{"formula": "rhombohedral germanium(II) telluride (GeTe)", "sg": "R3m", "case": "polar rhombohedral phase, uniaxial tensile stress along [2-1-10], lateral stresses relaxed", "xc": "DFT-r2SCAN", "remark": "past the first instability in r2SCAN", "E_strain at tensile strain ε = 5% [meV atom⁻¹]": 14.1, "E_strain at tensile strain ε = 7.5% [meV atom⁻¹]": 30.8, "E_strain at tensile strain ε = 10% [meV atom⁻¹]": 52.8, "E_strain at tensile strain ε = 12.5% [meV atom⁻¹]": 79.2, "E_strain at tensile strain ε = 15% [meV atom⁻¹]": 108.5, "E_strain at tensile strain ε = 17.5% [meV atom⁻¹]": 139.6}
{"formula": "In2O3", "sg": "Ia-3", "case": "bixbyite-type structure, in tension along [110], other stresses relaxed", "xc": "DFT-r2SCAN", "E_strain at tensile strain ε = 1% [meV atom⁻¹]": 0.7, "E_strain at tensile strain ε = 2.5% [meV atom⁻¹]": 4.2, "E_strain at tensile strain ε = 5% [meV atom⁻¹]": 16.0, "E_strain at tensile strain ε = 7.5% [meV atom⁻¹]": 34.4, "E_strain at tensile strain ε = 10% [meV atom⁻¹]": 58.1, "E_strain at tensile strain ε = 12.5% [meV atom⁻¹]": 85.9}
{"formula": "cubic elemental iron (Fe)", "sg": "Im-3m", "case": "sheared along [11-1] on (112), cell otherwise free to relax", "xc": "DFT-PBEsol", "E_strain at shear strain γ = 1.4% [meV atom⁻¹]": 0.6, "E_strain at shear strain γ = 3.5% [meV atom⁻¹]": 3.9, "E_strain at shear strain γ = 7% [meV atom⁻¹]": 15.6, "E_strain at shear strain γ = 10.5% [meV atom⁻¹]": 34.7, "E_strain at shear strain γ = 14% [meV atom⁻¹]": 59.3, "E_strain at shear strain γ = 17.5% [meV atom⁻¹]": 87.8}
{"formula": "tetragonal diplatinum silicide (Pt2Si)", "sg": "I4/mmm", "case": "under uniaxial tension along [001], all other stress components relaxed", "xc": "DFT-r2SCAN", "E_strain at tensile strain ε = 1% [meV atom⁻¹]": 0.8, "E_strain at tensile strain ε = 2.5% [meV atom⁻¹]": 5.1, "E_strain at tensile strain ε = 5% [meV atom⁻¹]": 20.3, "E_strain at tensile strain ε = 7.5% [meV atom⁻¹]": 44.3, "E_strain at tensile strain ε = 10% [meV atom⁻¹]": 75.8, "E_strain at tensile strain ε = 12.5% [meV atom⁻¹]": 114.8}
{"formula": "MgF2", "sg": "P42/mnm", "case": "rutile-type structure, in tension along [100], other stresses relaxed", "xc": "DFT-r2SCAN", "E_strain at tensile strain ε = 30% [meV atom⁻¹]": 199.1, "E_strain at tensile strain ε = 32.5% [meV atom⁻¹]": 222.3}
{"formula": "cubic cadmium(II) telluride (CdTe)", "sg": "F-43m", "case": "under uniaxial tension along [210], all other stress components relaxed", "xc": "DFT-r2SCAN", "E_strain at tensile strain ε = 15% [meV atom⁻¹]": 73.9, "E_strain at tensile strain ε = 17.5% [meV atom⁻¹]": 97.1, "E_strain at tensile strain ε = 20% [meV atom⁻¹]": 121.5, "E_strain at tensile strain ε = 22.5% [meV atom⁻¹]": 146.2, "E_strain at tensile strain ε = 25% [meV atom⁻¹]": 170.5, "E_strain at tensile strain ε = 27.5% [meV atom⁻¹]": 193.8}
{"formula": "cubic gallium mononitride (GaN)", "sg": "F-43m", "case": "under uniaxial tension along [100], all other stress components relaxed", "xc": "DFT-r2SCAN", "E_strain at tensile strain ε = 1% [meV atom⁻¹]": 0.6, "E_strain at tensile strain ε = 2.5% [meV atom⁻¹]": 4.0, "E_strain at tensile strain ε = 5% [meV atom⁻¹]": 16.6, "E_strain at tensile strain ε = 7.5% [meV atom⁻¹]": 38.5, "E_strain at tensile strain ε = 10% [meV atom⁻¹]": 69.9, "E_strain at tensile strain ε = 12.5% [meV atom⁻¹]": 111.4}
{"formula": "RhSi", "sg": "P213", "case": "B20 structure, in shear on (001) along [010], other stresses relaxed", "xc": "DFT-r2SCAN", "E_strain at shear strain γ = 15.7% [meV atom⁻¹]": 87.6, "E_strain at shear strain γ = 17.5% [meV atom⁻¹]": 104.3, "E_strain at shear strain γ = 21% [meV atom⁻¹]": 129.3}
{"formula": "hexagonal moly disilicide (MoSi2)", "sg": "P6_222", "case": "C40, [-12-10](0001) shear, all other σ_ij = 0", "xc": "DFT-r2SCAN", "remark": "treated as a metal, though r2SCAN gives it a small gap", "E_strain at shear strain γ = 24.5% [meV atom⁻¹]": 297.8}
{"formula": "Ge", "sg": "Fd-3m", "case": "ordered alloy with Si on 1 of 16 Ge sites, neutral Ge15Si cell of symmetry R3m, in tension along [111], other stresses relaxed", "xc": "DFT-r2SCAN", "E_strain at tensile strain ε = 15% [meV atom⁻¹]": 186.7, "E_strain at tensile strain ε = 17.5% [meV atom⁻¹]": 238.0, "E_strain at tensile strain ε = 20% [meV atom⁻¹]": 289.2}
{"formula": "Ru", "sg": "P63/mmc", "case": "in tension along [2-1-13], other stresses relaxed", "xc": "DFT-r2SCAN", "remark": "past the first instability in r2SCAN", "E_strain at tensile strain ε = 7.5% [meV atom⁻¹]": 99.8, "E_strain at tensile strain ε = 8.8% [meV atom⁻¹]": 129.8, "E_strain at tensile strain ε = 10% [meV atom⁻¹]": 161.1, "E_strain at tensile strain ε = 11.1% [meV atom⁻¹]": 188.7, "E_strain at tensile strain ε = 12.5% [meV atom⁻¹]": 224.6, "E_strain at tensile strain ε = 15% [meV atom⁻¹]": 281.4}
{"formula": "CoSi", "sg": "P213", "case": "B20 structure, in tension along [111], other stresses relaxed", "xc": "DFT-r2SCAN", "E_strain at tensile strain ε = 30% [meV atom⁻¹]": 459.4}
{"formula": "orthorhombic platinum monosilicide (PtSi)", "sg": "Pnma", "case": "structure type MnP, b < a < c, shear plane (010), shear direction [001], all other σ_ij = 0", "xc": "DFT-r2SCAN", "remark": "in r2SCAN the structure is unstable, or nearly so, even before it's strained", "E_strain at shear strain γ = 1.4% [meV atom⁻¹]": 0.9, "E_strain at shear strain γ = 3.5% [meV atom⁻¹]": 5.4, "E_strain at shear strain γ = 7% [meV atom⁻¹]": 21.1, "E_strain at shear strain γ = 10.5% [meV atom⁻¹]": 45.7, "E_strain at shear strain γ = 14% [meV atom⁻¹]": 76.7, "E_strain at shear strain γ = 17.5% [meV atom⁻¹]": 110.3}
{"formula": "cubic zirconium(III) nitride (ZrN)", "sg": "Fm-3m", "case": "triaxial tension, σ_1 = σ_2 = σ_3", "xc": "DFT-r2SCAN", "stored elastic energy at 0.8% mean normal strain [meV atom⁻¹]": 5.5, "stored elastic energy at 2% mean normal strain [meV atom⁻¹]": 33.1, "stored elastic energy at 4% mean normal strain [meV atom⁻¹]": 124.7, "stored elastic energy at 6% mean normal strain [meV atom⁻¹]": 263.6}
{"formula": "Ni", "sg": "Fm-3m", "case": "in shear on (001) along [110], other stresses relaxed", "xc": "DFT-PBEsol", "E_strain at shear strain γ = 1.4% [meV atom⁻¹]": 1.0, "E_strain at shear strain γ = 3.5% [meV atom⁻¹]": 5.9, "E_strain at shear strain γ = 7% [meV atom⁻¹]": 23.1, "E_strain at shear strain γ = 10.5% [meV atom⁻¹]": 49.9, "E_strain at shear strain γ = 14% [meV atom⁻¹]": 84.2}